Crystal; Theory; First level above the VBM [eV]; Depth of the last defect level below the CBM [eV]; log₁₀ of the current density under dark conditions [A/cm²]
Te–Sn in 1.9 µm of silicon, doped to 2e14 cm⁻³; VASP (PBE, full mesh); 0.551; 0.334; -17.4